{"compound": "bare Cu(111)", "system": "reaction Hf(OiPr)4 → C12H27HfO4* + H* (by C-H scission; Hf(OiPr)4 = tetraisopropoxohafnium) at a full inhibitor layer of aniline (bound by aniline → C6H6N* + ½ H2; 5.4 per nm²), 1.48 nm² cell, gas at 10 Pa", "method": "transition-state theory on rev-vdW-DF2//r²SCAN+rVV10", "remark": "not checked against measurements; a higher saddle may lie on the way; a surface atom is drawn up, over an unknown barrier; an unconfirmed saddle; assumes that the H is carried off; the inhibitors move aside, over an unknown barrier; with estimated vibrations", "log₁₀ of the net reaction rate per surface site (s⁻¹) at 150 °C, side reactions ignored": -25.3, "log₁₀ of the net reaction rate per surface site (s⁻¹) at 250 °C, side reactions ignored": -21.3, "log₁₀ of the net reaction rate per surface site (s⁻¹) at 350 °C, side reactions ignored": -18.5}
{"compound": "gas-phase dissociative electron attachment e⁻ + GeCl3(StBu) → GeCl3 + StBu⁻", "method": "PBE0-D3(BJ)//ωB97X-D3(BJ)", "remark": "not checked against measurements", "thermochemical threshold at 0 K [eV]": 1.10}
{"compound": "amorphous form of InGaZnO4", "system": "O atom (bonded to 2 In and 2 Ga at 1.86 to 2.61 Å), non-defective cell, melt-quench realization 5", "method": "LAK on r²SCAN geometries", "remark": "such values missed their lab check; a learned potential made the glass", "C_Q (e²qQ/h) of ¹⁷O [MHz]": 4.39}
{"compound": "F-terminated bixbyite In2O3(111) (3.4 F nm⁻²)", "system": "reaction In* + 3 F* + 3 Si(CH3)3(OCH3)(g) → In vacancy + In(OCH3)3(g) + 3 SiF(CH3)3(g) at a top In atom (originally bonded to 3 O and 3 F), simulation cell with a 1.78 nm² cross-section parallel to the surface", "method": "rev-vdW-DF2//r²SCAN+rVV10", "remark": "r2SCAN+rVV10 missed its lab check on which materials etch", "ΔE_rxn per atom removed (overall reaction) [eV]": 4.96}